the α-ZrSi (001) surface (d$_{slab}$ = 10.6 Å) was studied in DFT (r2SCAN), where its specific surface energy equals 2.4 J m⁻².
Within RPBE, the rutile SnO$_2$ (100) surface (P4$_2$/mnm) (d$_{slab}$ = 11.9 Å) is found to have a specific surface energy of 0.8 J m⁻².
Within PET-OMAD-S (machine-learned potential), the tetragonal IrCuAl$_2$ (110) surface (P4/mmm) (d$_{slab}$ = 8.4 Å) is found to have a specific surface energy of 1.5 J m⁻².
Within SevenNet-0 (machine-learned potential), the orthorhombic V$_3$Mn (010) surface (Cmmm) (d$_{slab}$ = 4.2 Å) is found to have a specific surface energy of 3.2 J m⁻².
Within DFT (PBE), the (001) surface of LaTiGe2 (Cmcm) (8.3 Å film) (remark: doubtful: it includes the strain energy of another functional's geometry) is found to have a specific surface energy of 1.2 J m⁻².
the orthorhombic AuIn$_4$ (001) surface (Ccce) (d$_{slab}$ = 6.4 Å) was studied in MACE-MPA-0 (machine-learned potential), where its specific surface energy equals 0.5 J m⁻².
Within PET-OMAD-S (machine-learned potential), the tetragonal Na$_2$CdSnTe$_4$ (100) surface (I$\bar{4}$2m) (d$_{slab}$ = 8.2 Å) is found to have a specific surface energy of 0.2 J m⁻².
The (11-20) surface of Mg2Cd2HgS5 (R3m) (6.1 Å film) was studied in DFT (PBEsol), where its specific surface energy equals 0.5 J m⁻².
the orthorhombic ordered Sn$_{0.5}$Si$_{0.5}$O$_2$ (010) surface (Cmmm) (d$_{slab}$ = 6.4 Å) was studied in DFT (PBEsol), where its specific surface energy equals 1.1 J m⁻².
the tetragonal NbP (110) surface (I4$_1$md) (d$_{slab}$ = 14.2 Å) was studied in DFT (r2SCAN) (remark: doubtful: it includes the strain energy of another functional's geometry), where its specific surface energy equals 2.3 J m⁻².
The (010) surface of Zr3Ti2C5 (C2/m) (6.9 Å film) was studied in DFT (PBE), where its specific surface energy equals 1.5 J m⁻².
the orthorhombic MgSiN$_2$ (100) surface (d$_{slab}$ = 13.3 Å) was studied in DFT-LDA (remark: doubtful: it includes the strain energy of another functional's geometry), where its specific surface energy equals 2.1 J m⁻².
Within DFT (PBEsol), the rhombohedral ScGaMgO$_4$ (11$\bar{2}$0) surface (R3m) (d$_{slab}$ = 5.0 Å) (remark: doubtful: it includes the strain energy of another functional's geometry) is found to have a specific surface energy of 1.4 J m⁻².
the rhombohedral ordered Ga$_{0.25}$Al$_{0.75}$P$_{0.75}$As$_{0.25}$ (11$\bar{2}$0) surface (R3m) (d$_{slab}$ = 9.7 Å) was studied in DFT-LDA, where its specific surface energy equals 1.0 J m⁻².
Within DFT (PBEsol), the rhombohedral Mn$_2$NiAuSb$_2$ (11$\bar{2}$0) surface (R3m) (d$_{slab}$ = 8.6 Å) is found to have a specific surface energy of 1.1 J m⁻².
Within CHGNet 0.3.0 (machine-learned potential), the (11-20) surface of InAl2Sb3 (P3m1) (9.0 Å film) is found to have a specific surface energy of 0.3 J m⁻².